Computed values

r²SCAN+rVV10 with HSE06 band edges run on orthorhombic ZrO2 (100)/tetragonal BaS3 (001) interface finished: valence band offset ΔEv (positive if lower in BaS3) = -1.37 eV, conduction band offset ΔEc (positive if lower in BaS3) = 1.68 eV